Simulation summary

monoclinic HfO2 (P21/c), interstitial Mo, net spin 0 μB at charge +6 and 1 μB at charge +5 by HSE06 (remark: an unsure charge correction; the host also self-traps holes; such energies were too low in their lab check) -> vertical optical transition energy for hole ionization at q = +6 1.23 eV